DFT results

Within rev-vdW-DF2, the dissociation of adsorbed HCOOH into adsorbed CHOH and O on C2H5-precovered Ru(10-15) (5.9 C2H5 per nm²) (1.35 nm² cell) (remark: this method missed its lab check on clean surfaces' barriers; the layer has a lower arrangement that the search missed; the layer rearranges into a higher form than its reference, and a lower one may exist; the search may have missed a lower arrangement of the layer) is found to have an energy of the transition state relative to the gas-phase reactant of 0.55 eV and an energy of the transition state less that on the clean surface, both relative to the gas of 1.11 eV.